harmonic transition-state theory on optB88-vdW//rev-vdW-DF2 predicts that Ru(CH$_3$C(CH)C(CH$_2$)CH$_3$)(CO)$_3$(a) → Ru(CO)$_3$(a) + CH$_3$C(CH)C(CH$_2$)CH$_3$(a) on ruthenium (0001) (remark: the same calculation in rev-vdW-DF2 missed its lab check on barriers) has a log10(k$_f$/s⁻¹) at 200 °C of 12.7, a log10(k$_f$/s⁻¹) at 300 °C of 12.7, a log10(k$_f$/s⁻¹) at 400 °C of 12.7 and a log10 of the reverse reaction rate per site in s⁻¹ at unit coverages and 300 °C of 8.8.

harmonic transition-state theory on rev-vdW-DF2 gives the reaction Mo(CO)6* → Mo(CO)5* + CO* on Mo(110) precovered with 4.6 CO per nm² (1.75 nm² cell) (remark: this method missed its lab check on clean surfaces' barriers; the barrier may be too high, as the path starts above the reactants' lowest state; may be too fast, as any rise to the separated fragments isn't counted) a log10(k$_f$/s⁻¹) at 200 °C of 7.9, a log10(k$_f$/s⁻¹) at 300 °C of 8.7, a log10(k$_f$/s⁻¹) at 400 °C of 9.3 and a log10 of the reactive sticking coefficient at 300 °C, neglecting site blocking by the layer of 0.0.

harmonic transition-state theory on rev-vdW-DF2 gives SiClF$_3$(ads) → SiF$_3$(ads) + Cl(ads) on hexagonal MoSi$_2$(10-11) (Si termination) (remark: this method missed its lab check on barriers) a log10(k$_f$/s⁻¹) at 200 °C of 4.6, a log10(k$_f$/s⁻¹) at 300 °C of 5.9, a log10(k$_f$/s⁻¹) at 400 °C of 6.8, a log10 of the reverse reaction rate per site in s⁻¹ at unit coverages and 300 °C of -0.7 and a log10 of the fraction of gas-phase collisions with the surface that lead to reaction at 300 °C of -7.6.

harmonic transition-state theory on RPBE//rev-vdW-DF2 predicts that the reaction CH3OH* + F* → CH3O* + HF* on Ir(111) (remark: a lower minimum lies just before the saddle) has a log10 of the forward rate coefficient in s⁻¹ per surface site at 200 °C, for unit coverages of the reactants of 12.5, a log10 of the forward rate coefficient in s⁻¹ per surface site at 300 °C, for unit coverages of the reactants of 12.8 and a log10 of the forward rate coefficient in s⁻¹ per surface site at 400 °C, for unit coverages of the reactants of 13.0.